Computed values

Q: What does r2SCAN-D4//ωB97X-D3(BJ) give for the gas-phase dissociative electron attachment e⁻ + GaHMeCl → GaHMe + Cl⁻ (remark: not checked against measurements)?
A: The thermochemical threshold at 0 K is 1.05 eV.

Q: What does DFT-r2SCAN give for Ir (space group Fm-3m) (stretched along [110], otherwise unconstrained)?
A: The true stress at 1% elongation is 5.81 GPa, the true stress at 2.5% elongation is 13.3 GPa, the true stress at 5% elongation is 23.0 GPa and the true stress at 7.5% elongation is 28.7 GPa.

Q: What does rev-vdW-DF2 give for Mo((CH3)3CN)2(HN(CH3)2)N adsorbed on Mo/N-terminated β-Mo2N(001) (remark: the program warned about an electronic state)?
A: The shortest Mo(adsorbate)–Mo(surface) bond length is 2.70 Å, the shortest H-Mo distance (adsorbate H, surface Mo) is 2.17 Å, the shortest N-Mo distance (adsorbate N, surface Mo) is 2.05 Å, the longest C–C bond in the adsorbed species is 1.54 Å, the longest Mo–N bond in the adsorbed species is 2.39 Å and the longest C–N bond in the adsorbed species is 1.48 Å.

Q: What does DFT-HSE06 give for wurtzite AlN with 4.17% Be and 4.17% Zr on the cation sublattice (relaxed lattice parameters and positions (zero stress), one Al44Be2Zr2N48 SQS, no configurational averaging) (remark: the same calculation in r2SCAN+rVV10 missed its lab check)?
A: The electromechanical coupling coefficient k_t² is 8.4 %.

Task: estimate the LAK on r2SCAN geometries result for an O atom (bonded to 1 Ga and 3 Zn; 3.00 Å from the defect) at an O vacancy (charge 0; the missing O was bonded to 1 In, 1 Ga and 1 Zn; nearest metals Ga at 1.5 Å, Zn at 1.7 Å, In at 2.1 Å, Ga at 2.8 Å and Ga at 3.3 Å) in amorphous InGaZnO4 with a low mass density of 5.53 g cm⁻³ (remark: such values missed their lab check; a learned potential made the glass).
Answer: electric quadrupole coupling constant C_Q of the O-17 nucleus -2.08 MHz

Task: estimate the PBEsol with a finer k-mesh on r2SCAN+rVV10 geometries result for a wurtzite Al0.67Sc0.33N(0001) capacitor with Zr(0001) electrodes under short-circuit boundary conditions (8-cation-layer film, minority cations ordered in zigzag chains, hcp-Zr electrodes strained to the film lattice, monodomain) (remark: the same calculation in HSE06 missed its lab check; an interface reacted; a band edge may be pinned at the Fermi level).
Answer: Schottky barrier for electrons ΦBn (P away from the contact) 0.17 eV, conduction-band offset from the electrode Fermi level (P toward the interface) 0.24 eV, hole SBH at the interface on the tail side of the polarization vector 2.58 eV and depth of the valence-band maximum below the electrode Fermi level (P toward the interface) 2.51 eV

Task: estimate the detailed balance with unit sticking on optB88-vdW//rev-vdW-DF2 result for Al(iPr-amd)I2 adsorbed on Al-terminated θ-CuAl2(001) (iPr-amd: N,N'-diisopropylacetamidinate) (remark: the same calculation in rev-vdW-DF2 missed its lab check on binding energies; some starts fell apart, so it may be short-lived).
Answer: log₁₀ of the desorption rate coefficient in s⁻¹ at 200 °C 6.3, log₁₀ of the desorption rate coefficient in s⁻¹ at 300 °C 9.0 and log₁₀ of the desorption rate coefficient in s⁻¹ at 400 °C 10.8

Task: estimate the ωB97X-D3(BJ) result for gaseous InH2Et⁻ (doublet, anion of: ethyldihydridoindium).
Answer: zero-point energy EZP 2.014 eV

Q: What does PW6B95-D3(BJ)//ωB97X-D3(BJ) give for the gas-phase reaction C6H5NH2 + SiF(OSiH3)3 → HF + Si(OSiH3)3(NHC6H5) (second reactant: a molecular model of a fluoride; surface modeled: silica) (remark: not checked against measurements)?
A: The singlet TS enthalpy relative to isolated reactants (T = 298 K) is 90.2 kJ mol⁻¹.

Task: estimate the PBEsol ΔSCF on r2SCAN+rVV10 geometries result for a Ta atom (bonded to 5 N, and to N of the surface) of intact adsorbed Ta(NMe2)5 on bare TiN(100) (coverage 0.86 per nm²) (remark: its lab check passed, but had no case like this; its calibration, in a metal, may not carry over; less sure for a transition metal in a compound).
Answer: Ta 4f7/2 binding energy (referenced to the Fermi level, calibrated to one measured line) 24.14 eV

Q: What does r2SCAN + Boltzmann transport with a constant mean free path give for MgOs3B4 (space group Cmcm) (at the r2SCAN equilibrium geometry, lattice constants ordered a < c < b) (remark: this method missed its lab check; the bands' parts of the mean Hall coefficient nearly cancel, so unequal scattering could change even its sign; so anisotropic that a polycrystal's value can lie far from the mean)?
A: The apparent charge-carrier density from the modulus of the mean Hall constant at 295 K is 14.4 ×10²² cm⁻³ and the carrier Hall mobility normalised to a mean free path of 1 nm at 295 K is 0.251 cm2/V·s.

Q: What does ωB97X-D3(BJ) give for gaseous Zn(allyl)2 (name: bis(allyl)zinc)?
A: The Zn Hirshfeld charge is 0.50 e and the Hirshfeld charge on each allyl ligand is -0.25 e.